We ran hybrid DFT (HSE06) on Ag2MgGeS2Se2 (space group Fmm2) and found that its computed minimum vertical band gap is 1.474 eV.